DFT results

| Compound | Space group | Case | Functional | Remark | Result |
|---|---|---|---|---|---|
| (0001) face of wurtzite-structure ZnO after hydroxylation, carrying 5.6 OH bridges per nm² | - | N atom (in C4H12GaN2; bonded to 2 C and Ga) of the adsorbed product of the step O-H* + Ga(NMe2)3 → O-Ga(NMe2)2* + HNMe2, surface concentration Γ = 0.92 nm⁻² | HSE06 ΔSCF on r²SCAN+rVV10 geometries | not checked against measurements; the slab has an unscreened polarization field; the product may have lower forms | core-level N 1s binding-energy shift (relative to N bonded to 2 C and Ga in gaseous Ga(NMe2)3) -2.84 eV |
| AlN(10-10) (clean surface) | - | N atom (bonded to 2 C and Hf) of adsorbed HfCp(NMe2)3 (with a ligand detached from its metal), surface concentration Γ = 0.59 nm⁻² | PBEsol ΔSCF on r²SCAN+rVV10 geometries | not checked against measurements; partly dissociated, with a bond stretched by over 18%; at best metastable, as a reacted form is lower | core-level N 1s binding-energy shift (relative to N bonded to 2 C and Hf in gaseous HfCp(NMe2)3, a mean over 3 such atoms) 0.18 eV |
| NH2/NH-terminated β-Si3N4(0001) with 6.0 NH2 nm⁻² and 6.0 NH nm⁻² | - | N atom (in C4H13N2Si; bonded to 2 C and Si) of the adsorbed product of the step N-SiH2(NEt2)* + NH2 → N-SiH(NH2)(NEt2)* + H (earlier: SiH2(NEt2)2 binds at N-H and loses NEt2 as HNEt2), surface concentration Γ = 0.67 nm⁻² | PBEsol ΔSCF on r²SCAN+rVV10 geometries | not checked against measurements; the product may have lower forms | core-level N 1s binding-energy shift (relative to N bonded to 2 C and Si in gaseous SiH2(NEt2)2) -1.08 eV |
| amorphous InGaZnO4 surface at a coverage of 6.9 OH per nm² | - | N atom (in C2H7NSi; bonded to 2 C and Si; accepting an H bond from O) of the adsorbed product of the step O-H* + O-SiH(NMe2)2* → (O)2SiH(NMe2)* + HNMe2 (earlier: SiH(NMe2)3 binds at O-H and loses NMe2 as HNMe2), surface concentration Γ = 0.86 nm⁻² | PBEsol ΔSCF on r²SCAN+rVV10 geometries | not checked against measurements; one small patch, and a learned potential made the glass; the surface is metastable, as it has a lower form; the product may have lower forms | core-level N 1s binding-energy shift (relative to N bonded to 2 C and Si in gaseous SiH(NMe2)3) -0.71 eV |
| α-cristobalite SiO2 (101) with silanol number α_OH = 4.9 nm⁻² (single silanols) | - | N atom (in C9H17HfN2O3; bonded to 2 C and Hf; accepting an H bond from O; one of 2 alike) of the adsorbed product of the step O-Hf(C5H5)(NMe2)2* + O3 → O-Hf(NMe2)2(C5H5O3)* (earlier: HfCp(NMe2)3 binds at O-H and loses NMe2 as HNMe2), surface concentration Γ = 0.61 nm⁻² | PBEsol ΔSCF on r²SCAN+rVV10 geometries | not checked against measurements; the product may have lower forms | core-level N 1s binding-energy shift (relative to N bonded to 2 C and Hf in gaseous HfCp(NMe2)3, a mean over 3 such atoms) 0.59 eV |
| bare monoclinic-phase HfO2 (-111) substrate | - | N atom (bonded to 2 C and Hf) of intact adsorbed HfCp(NMe2)3, surface concentration Γ = 0.76 nm⁻² | r²SCAN ΔSCF on r²SCAN+rVV10 geometries | not checked against measurements | core-level N 1s binding-energy shift (relative to N bonded to 2 C and Hf in gaseous HfCp(NMe2)3, a mean over 3 such atoms) -0.43 eV; initial-state part of the N 1s shift (relative to N bonded to 2 C and Hf in gaseous HfCp(NMe2)3, a mean over 3 such atoms) 0.59 eV; final-state (screening) part of the N 1s shift (relative to N bonded to 2 C and Hf in gaseous HfCp(NMe2)3, a mean over 3 such atoms) -1.02 eV |
| bare Cu(111) surface | - | N atom (in CH3N; bonded to C, and to 3 Cu of the surface) of the adsorbed product of the step NMe2* → NMe* + CH3* (earlier: NMe2 is adsorbed alone), surface concentration Γ = 1.14 nm⁻² | PBEsol ΔSCF on r²SCAN+rVV10 geometries | not checked against measurements; the product may have lower forms | core-level N 1s binding-energy shift (relative to N bonded to H and 2 C in gaseous HNMe2, after adding the adsorbate-free surface's work function) -3.22 eV |
| Si3N4 on Si(111) | - | N atom (bonded to 1 H at 1.04 Å and 3 Si at 1.79 to 1.90 Å; 5.2 Å from the defect's centre; 1.6 Å into the amorphous Si3N4 from the interface) at an N vacancy (charge +1; 1.2 Å into the amorphous Si3N4 from the interface) in a stack | r²SCAN ΔSCF on HSE06 geometries | atoms' shifts narrowly missed their lab check; one small model of the interface; atoms move off their sites | core-level N 1s binding-energy shift (relative to the mean line inside the amorphous Si3N4 without the defect) 2.13 eV |
| bare Mo(110) surface | - | N atom (bonded to 2 C and Mo, and to Mo of the surface; one of 2 alike) of intact adsorbed Mo(NtBu)2(NMe2)2, surface concentration Γ = 0.65 nm⁻² | PBEsol ΔSCF on r²SCAN+rVV10 geometries | not checked against measurements; at best metastable, as a reacted form is lower | core-level N 1s binding-energy shift (relative to N bonded to 2 C and Mo in gaseous Mo(NtBu)2(NMe2)2, after adding the adsorbate-free surface's work function) 0.23 eV |
| Ru(0001), with a quarter layer of O in hcp hollows (2×2) | - | N atom (bonded to H, C and Si; donating an H bond to O; one of 2 alike) of intact adsorbed SiH2(NHtBu)2, coverage 0.57 per nm² | PBEsol ΔSCF on r²SCAN+rVV10 geometries | not checked against measurements; at best metastable, as a reacted form is lower | core-level N 1s binding-energy shift (relative to N bonded to H, C and Si in gaseous SiH2(NHtBu)2, after adding the adsorbate-free surface's work function) -0.50 eV |
| bare GaAs(110) | - | N atom (bonded to 2 C and Zr; one of 2 alike) of intact adsorbed Zr(NMe2)4, coverage 0.74 per nm² | r²SCAN ΔSCF on r²SCAN+rVV10 geometries | not checked against measurements | core-level N 1s binding-energy shift (relative to N bonded to 2 C and Zr in gaseous Zr(NMe2)4) 0.35 eV; initial-state part of the N 1s shift (relative to N bonded to 2 C and Zr in gaseous Zr(NMe2)4) 1.71 eV; final-state (screening) part of the N 1s shift (relative to N bonded to 2 C and Zr in gaseous Zr(NMe2)4) -1.36 eV |
| GaN | - | nearest-neighbor Ge_{Ga}–Sc_{Ga} pair, charge +1, atom: N with 1 Ge at 1.86 Å, 2 Ga at 1.97 to 1.98 Å and 1 Sc at 2.10 Å, 1.9 Å from the defect | HSE06 ΔSCF on r²SCAN geometries | such values missed their lab check | core-level N 1s binding-energy shift (relative to the perfect crystal) 0.58 eV |
| hexagonal BN | - | nearest-neighbor Al_{B}–Si_{B} pair, at the measured lattice, charge -1, atom: N with 1 B at 1.40 Å, 1 Si at 1.72 Å and 1 Al at 1.74 Å, 1.7 Å from the defect | PBEsol ΔSCF on r²SCAN geometries | such values missed their lab check | core-level N 1s binding-energy shift (relative to the perfect crystal) -2.54 eV |
| TiN(100) (clean surface) | - | N atom (in C4H12HfN2; bonded to 2 C and Hf, and to Ti of the surface) of the adsorbed product of the step Hf(NMe2)3* → Hf(NMe2)2* + NMe2* (earlier: Hf(NMe2)4 dissociates at its bond to NMe2), surface concentration Γ = 0.86 nm⁻² | PBEsol ΔSCF on r²SCAN+rVV10 geometries | not checked against measurements; the program warned about the relaxation's electronic state; the product may have lower forms | core-level N 1s binding-energy shift (relative to N bonded to 2 C and Hf in gaseous Hf(NMe2)4, after adding the adsorbate-free surface's work function) -1.22 eV |
| pristine p(2×2)-reconstructed Ge(100) with buckled dimers | - | N atom (in C4H10N; bonded to 2 C, and to Ge of the surface) of the adsorbed product of the step SiH2(NEt2)2 → SiH2(NEt2)* + NEt2*, surface concentration Γ = 0.78 nm⁻² | r²SCAN ΔSCF on r²SCAN+rVV10 geometries | not checked against measurements; the product may have lower forms | core-level N 1s binding-energy shift (relative to N bonded to 2 C and Si in gaseous SiH2(NEt2)2) -1.09 eV; initial-state part of the N 1s shift (relative to N bonded to 2 C and Si in gaseous SiH2(NEt2)2) 1.12 eV; final-state (screening) part of the N 1s shift (relative to N bonded to 2 C and Si in gaseous SiH2(NEt2)2) -2.21 eV |
| bare, unpassivated (101) surface of the anatase polymorph of TiO2 | - | N atom (in C8H24N4Ta; bonded to 2 C and Ta) of the adsorbed product of the step Ta(NMe2)5 → Ta(NMe2)4* + NMe2*, surface concentration Γ = 0.86 nm⁻² | HSE06 ΔSCF on r²SCAN+rVV10 geometries | not checked against measurements; the product may have lower forms | core-level N 1s binding-energy shift (relative to N bonded to 2 C and Ta in gaseous Ta(NMe2)5, a mean over 5 such atoms) 1.05 eV |
| monoclinic ZrO2 | P21/c | C on O's site next to N on O's site, charge +3, on the O site with 3 Zr at 2.05 to 2.16 Å, atom: N with 1 C at 1.18 Å and 3 Zr at 2.37 to 2.80 Å, part of the defect | HSE06 ΔSCF on r²SCAN geometries | such values missed their lab check | core-level N 1s binding-energy shift (relative to N on O's site at charge -1) 4.91 eV |
| pristine p(2×2)-reconstructed Si(100) with buckled dimers | - | N atom (bonded to H, C and Si) of intact adsorbed SiH2(NHtBu)2, surface concentration Γ = 0.42 nm⁻² | PBEsol ΔSCF on r²SCAN+rVV10 geometries | not checked against measurements; at best metastable, as a reacted form is lower | core-level N 1s binding-energy shift (relative to N bonded to H, C and Si in gaseous SiH2(NHtBu)2) -0.26 eV |
| Si3N4/GaN stack with interfaces on the polar GaN faces | - | N atom (bonded to 3 Si at 1.71 to 1.76 Å; 3.6 Å from the defect's centre; 5.3 Å into the amorphous Si3N4 from the interface at the N face (000-1) of GaN) at an N vacancy (charge -1; 3.7 Å into the amorphous Si3N4 from the interface at the Ga face (0001) of GaN) in a stack | HSE06 ΔSCF | atoms' shifts narrowly missed their lab check; one small model of the interface; includes a wider rearrangement of the stack; atoms move off their sites; a lower structure may be missing | core-level N 1s binding-energy shift (relative to the same atom without the defect) -0.46 eV |
| bare Co(0001) surface | - | N atom (bonded to N and C, and to 2 Co of the surface) of intact adsorbed benzotriazole, surface concentration Γ = 1.19 nm⁻² | PBEsol ΔSCF on r²SCAN+rVV10 geometries | not checked against measurements | core-level N 1s binding-energy shift (relative to N bonded to N and C in gaseous benzotriazole, after adding the adsorbate-free surface's work function) -0.49 eV |